Calculated properties

| compound | symmetry | theory | result |
|---|---|---|---|
| Pt3Bi4 | C2/m | r2SCAN+rVV10 | elastic constant (C11) 142 GPa; elastic constant (C12) 70.5 GPa; elastic constant (C13) 59.4 GPa; elastic constant (C22) 142 GPa; elastic constant (C23) 76.5 GPa; elastic constant (C33) 116 GPa |
| Rb2RuCl4F2 | #12 | r2SCAN+rVV10 | elastic constant (C44) 10.0 GPa; elastic constant (C55) 11.9 GPa; elastic constant (C66) 8.8 GPa; elastic constant (C15) -2.7 GPa; elastic constant (C25) -0.8 GPa; elastic constant (C35) -4.9 GPa |
| Sr2PtAu3 | #25 | r²SCAN | elastic constant (C44) 13.4 GPa; elastic constant (C55) 19.9 GPa; elastic constant (C66) 23.2 GPa |
| Zr3TiCo8 | #160 | r²SCAN | elastic constant (C11) 280 GPa; elastic constant (C12) 118 GPa; elastic constant (C13) 107 GPa; elastic constant (C33) 290 GPa; elastic constant (C44) 71.0 GPa; elastic constant (C14) -14.6 GPa |
| NbSiSb | #129 | r²SCAN | elastic constant (C11) 265 GPa; elastic constant (C12) 81.8 GPa; elastic constant (C13) 78.8 GPa; elastic constant (C33) 268 GPa; elastic constant (C44) 109 GPa; elastic constant (C66) 133 GPa |
| C14H28CoN2O16P4 | #2 | r2SCAN+rVV10 | elastic constant (C24) -0.8 GPa; elastic constant (C25) 1.5 GPa; elastic constant (C26) 3.8 GPa; elastic constant (C34) -8.1 GPa; elastic constant (C35) 0.5 GPa; elastic constant (C36) 0.6 GPa |
| BaHgO2 | #166 | r²SCAN | elastic constant (C11) 63.3 GPa; elastic constant (C12) 31.2 GPa; elastic constant (C13) 45.1 GPa; elastic constant (C33) 140 GPa; elastic constant (C44) 4.0 GPa; elastic constant (C14) -2.2 GPa |
| Pt2PdAl | Fmmm | r²SCAN | elastic constant (C44) 74.2 GPa; elastic constant (C55) 95.8 GPa; elastic constant (C66) 103 GPa |
| Ag7Au3Ga | #156 | r²SCAN | elastic constant (C11) 142 GPa; elastic constant (C12) 83.1 GPa; elastic constant (C13) 79.2 GPa; elastic constant (C33) 148 GPa; elastic constant (C44) 22.9 GPa; elastic constant (C14) 12.2 GPa |
| C7H5ONS | #4 | r2SCAN+rVV10 | elastic constant (C44) 2.8 GPa; elastic constant (C55) 5.9 GPa; elastic constant (C66) 4.8 GPa; elastic constant (C15) 0.2 GPa; elastic constant (C25) 0.1 GPa; elastic constant (C35) -5.8 GPa |
| Co2Pt2O7 | #227 | r2SCAN+U | elastic constant (C11) 331 GPa; elastic constant (C12) 92.2 GPa; elastic constant (C44) 74.5 GPa |
| C8H14K2O12 | #14 | r2SCAN+rVV10 | elastic constant (C46) -1.7 GPa |